Computed values

[r2SCAN meta-GGA] amorphous oxide with a metal composition of In:Ga:Zn = 2:3:1, In atom (neighbours O at 2.10, 2.13, 2.15, 2.20 and 2.33 Å; nearest metal Ga at 3.14 Å; 2.56 Å from the defect) at an O vacancy (charge +1; the missing O was bonded to 2 In and 1 Ga; nearest metals Ga at 1.6 Å, In at 2.5 Å, In at 2.6 Å, Zn at 2.9 Å and Ga at 2.9 Å) (remark: not checked against measurements; a learned potential made the glass; this method's Ga and In couplings were 30 to 70% too small in two measured radicals; the isotropic part lacks core polarization; this form is never the stable one in HSE06): isotropic ¹¹⁵In hyperfine coupling = 579 MHz, principal ¹¹⁵In hyperfine value (smallest in size) = 550 MHz, principal ¹¹⁵In hyperfine value (middle in size) = 556 MHz, principal ¹¹⁵In hyperfine value (largest in size) = 633 MHz